Simulation summary

Calculations on HfCoPt6 (P4/mmm) with DFT-r2SCAN (remark: doubtful: it includes the strain energy of another functional's geometry) yield a ΔHf of -0.6 eV/atom.

With DFT-PBE, we obtain for Li4Tl2CSe (R-3m) a volume per atom of 19 A^3/atom.

With DFT-PBE, we obtain for Hf2SrBaO6 (#225) ((001) biaxial strain, ε = -2.4%) a calculated direct gap Eg,dir of 3.593 eV.

Calculations on AlInPAs (#160) with GFN1-xTB (tight binding) (remark: without LO-TO splitting) yield a highest optical phonon frequency at Γ of 386 cm-1.